crystal  system  method  remark  transition-state energy ETS referenced to the isolated neutral passivated dangling bond and HF(g) [eV]  final-state energy minus the summed energies of the separate neutral passivated site and gas-phase HF molecule [eV]  asymptotic reaction energy (separated reactants to separated products) [eV]
Si dangling bond backed by two Si and one Ge near the interface of the HfO2/SiO2 stack on Si0.75Ge0.25(001) strained to Si  0.4 Å into the Si0.75Ge0.25 from interface 1, the upper (001) face of Si0.75Ge0.25 against SiO2, total charge 0, reaction: Si-H + HF → Si-F + H2  HISS  one path at one site in one model; not checked against measurements  1.58  -1.10  -0.85